RPBE predicts that Be diffusion along the Rh(111)/Ti-terminated TiN(111) coincidence interface (coincidence-site match of 16:13 surface cells, θ = 13.9°, TiN strain -0.4%, -0.4%) (remark: the same calculation in r2SCAN missed its lab check; an idealized interface; metastable, as the host can rebuild around the defect) has an activation energy in the easiest direction minus the bulk's of -0.41 eV and an activation energy in the easiest direction minus the bulk's, plus the segregation energy of -0.47 eV.